crystal; system; method; remark; initial-state In 1s core-level binding energy shift relative to the In average in the defect-free film [eV]; ΔEB(In 1s, initial state) with respect to the same site in the defect-free cell [eV]
amorphous InGaZnO4 with a low mass density of 5.24 g cm⁻³; "In atom (bonded to 5 O; 3.37 Å from the defect) at an O vacancy (charge +2; the missing O was bonded to 3 In and 1 Zn; nearest metals In at 2.4 Å, In at 2.6 Å, Zn at 2.8 Å, In at 3.2 Å and Zn at 3.3 Å)"; DFT (r2SCAN); "not checked against measurements; a learned potential made the glass; includes a lasting rearrangement of the glass; without the cell's charged background, about 0.2 eV higher per unit of positive charge; with the core hole its sign may differ"; 0.03; 0.06